DFT results

| Formula | Space group | System | Functional | Volume [Å³/atom] |
|---|---|---|---|---|
| Ca₂ICl₃ | #8 | - | r²SCAN+D3(BJ) | 31.6 |
| Si₃Ge₂Sn | #119 | uniaxial strain ε = -3.6% along [001] | DFT-LDA | 22.5 |
| Cd2SeTe | P-4m2 | -0.75% uniaxial strain along [001] | DFT (PBEsol) | 31.2 |
| YAg₂GaS₄ | #82 | - | hybrid DFT (HSE06) | 24.4 |
| Ru₃InSi₂ | #123 | - | DFT (PBEsol) | 13.6 |
| Al6As5Sb | P3m1 | - | GFN1-xTB (tight binding) | 22.3 |
| MgLaAg₂Ga₂ | #164 | - | PET-MAD-S 1.6 (machine-learned potential) | 21.0 |
| Nb₂CuAg₃ | #187 | - | MACE-MPA-0 (machine-learned potential) | 16.6 |